Computed values

| formula | space group | case | functional | remark | result |
|---|---|---|---|---|---|
| (110)-oriented TiMnRhGe surface | F-43m | 12.6 Å film | rev-vdW-DF2 | - | largest local spin magnetic moment μ_spin 2.657 Bohr magnetons |
| TiMo5Ge2 | P-4m2 | neutral missing molybdenum atom (next to 2 Ti), 32-atom cell, from the pure elements | r2SCAN | - | formation energy E_f 2.17 eV |
| Cr3OsS4 | P-1 | - | r2SCAN | - | incompressibility 152 GPa |
| Mg2AuGa2 | C2/m | - | SOGGA11 | - | electronic DOS in a window of about ±0.4 eV centered on the Fermi energy 0.300 states/eV per atom |
| La2Ag3GaAl4 | P-4m2 | germanium substitutional on gallium, 1 in 4 | r2SCAN | - | energy of substitution 0.07 eV |
| MoCuAl4 | I4/mmm | neutral missing molybdenum atom, 24-atom cell | r2SCAN+D3(BJ) | - | electronic DOS in a window of about ±0.4 eV centered on the Fermi energy 0.330 states/eV per atom |
| In2MnTi2S6 | C2/m | - | r2SCAN | - | mean interatomic distance between titanium and its 6 nearest neighbouring atoms 2.451 Å |
| (110)-oriented Cs3BP2 surface | C2/c | 6.6 Å film | r2SCAN | - | VBM depth below vacuum 2.31 eV |
| Ir2AuTe4 | Fd-3m | I substituting for Te, 1 in 32 | BEEF-vdW | doubtful: it includes the strain energy of another functional's geometry | energy of substitution 0.39 eV |
| Sb2STe2 | R-3m | 2D form, 1 layer | LDA | - | directionally averaged hole effective mass (harmonic mean) 0.208 m₀ |
| Ti5Co | P63/mmc | (10-10) surface, 9.4 Å film | PBEsol | - | electronic DOS in a window of about ±0.2 eV centered on the Fermi energy 1.173 states/eV per atom |
| In3AsS3 | Cm | - | rMS-RPBEl | - | m_e* 0.14 m₀ |
| Nb2WTiSi4 | Pmm2 | - | r2SCAN | - | cell parameter a 3.241 Å; unit-cell parameter b 7.829 Å; lattice parameter c 4.843 Å |
| Hf5Sb3 | Fmmm | neutral Hf interstitial, 32-atom cell, Hf-rich | optPBE-vdW | doubtful: it includes the strain energy of another functional's geometry | formation energy E_f 4.99 eV |
| Cd2Hg3Te5 | Imm2 | - | HSE06 | - | cell parameter a 4.649 Å; unit-cell parameter b 23.21 Å; lattice parameter c 6.551 Å; density ρ 6.880 g/cm³; nearest-neighbor distance averaged over all atoms 2.841 Å; shortest interatomic distance 2.839 Å |
| (010)-oriented Si3Ge2Sn surface | Cm | 4.0 Å film, hydrogen-capped | LDA | - | EA 3.01 eV |